Simulation summary

Compound, Functional, Remark, Enthalpy change of the reaction at 298 K [kJ/mol]
gas-phase reaction Nb(N(CH3)2)5 + HCl → Nb(N(CH3)2)4Cl + HN(CH3)2, PW6B95-D3(BJ)//ωB97X-D3(BJ), the same calculation in ωB97M-V missed its lab check on transition metals' reaction enthalpies, -97.8
gas-phase formation of Nb(NH2)4Cl and HCl from Nb(NH2)3Cl2 and NH3 by protonolysis, r2SCAN-D4//ωB97X-D3(BJ), the same calculation in ωB97M-V missed its lab check on transition metals' reaction enthalpies, 68.4